Computed values

Within DFT (PBEsol), monoclinic LiAg2Cu2Cl5 (Cm) (remark: doubtful: the cell and its end members may not have kept one structure) is found to have a ΔH_mix relative to Ag3Cu2Cl5 (C2/m) and Li3Cu2Cl5 (C2/m) of 0.922 meV per atom.